crystal	space group	theory	result
TiBeGe	P4/nmm	r²SCAN+rVV10	crystallographic density Dx 5.41 g/cm3; energy of cohesion 4.72 eV/atom; Fermi-level density of states 0.30 per eV per atom
Rb2AgAs	Cmcm	r²SCAN+rVV10	magnetic moment per atom 0.00 μB per atom
BePO3F	P2221	DFT-HSE06	computed direct gap Eg^dir 8.52 eV
NaTlAg2F6	P21/c	r²SCAN+rVV10	compression modulus 60 GPa